Calculated properties

HSE06 run on Si(001)/SiO₂ interface, model 2, Si dangling bond (backed by three Si, a centre of the Pb family) near the interface, 1.1 Å on the Si side of interface 1, E_F − E_VBM(Si) = 0, against free H₂ molecules (remark: one site in one model; not checked against measurements) finished: formation energy from the H-passivated site (charge +1) = 1.16 eV, formation energy from the H-passivated site (charge 0) = 1.08 eV, formation energy from the H-passivated site (charge -1) = 2.07 eV